First-principles data

Compound & Space group & System & Theory & Result \\
\hline
D022 NbPd3 & - & biaxially strained by -0.5% in the (110) plane & r2SCAN+SOC & density of electronic states g(E) within roughly 0.2 eV on either side of the Fermi level 0.450 states/eV per atom; average Fermi velocity 4.745 10⁵ m/s; E_strain 0.908 meV/atom; average in-plane normal stress (+ tensile, − compressive) -1.935 GPa \\
NiCo2Pt & P4/mmm & - & optB88-vdW & density of electronic states g(E) within roughly 0.2 eV on either side of the Fermi level 1.085 states/eV per atom; average Fermi velocity 3.398 10⁵ m/s; spin polarization ratio near the Fermi energy -63.82 %; maximum spin magnetic moment on a single atom 1.772 μB \\
Ta3Tl & P4/mmm & - & PBEsol & density of electronic states g(E) within roughly 0.2 eV on either side of the Fermi level 0.517 states/eV per atom; average Fermi velocity 3.788 10⁵ m/s \\
HfNiRhIn & F-43m & - & r²SCAN & density of electronic states g(E) within roughly 0.2 eV on either side of the Fermi level 0.634 states/eV per atom; average Fermi velocity 4.416 10⁵ m/s; direction-averaged ωp 4.730 eV; directionally averaged resistivity–mean free path product 10.56 10⁻¹⁶ Ω m² \\
LaPt2Ge2 & I4/mmm & - & WC & density of electronic states g(E) within roughly 0.2 eV on either side of the Fermi level 0.632 states/eV per atom \\
AlBNP & Pmm2 & - & LDA & density of electronic states g(E) within roughly 0.2 eV on either side of the Fermi level 0.160 states/eV per atom; average Fermi velocity 8.749 10⁵ m/s \\
Cr3Ge & Pm-3n & biaxially strained by -4.5% in the (111) plane & PBEsol & density of electronic states g(E) within roughly 0.2 eV on either side of the Fermi level 0.715 states/eV per atom; E_strain 76.89 meV/atom; average in-plane normal stress (+ tensile, − compressive) -25.13 GPa \\
PdNi3Si4 & Amm2 & biaxially strained by -1% in the (100) plane & r²SCAN & density of electronic states g(E) within roughly 0.2 eV on either side of the Fermi level 0.250 states/eV per atom; E_strain 1.907 meV/atom; average in-plane normal stress (+ tensile, − compressive) -2.555 GPa \\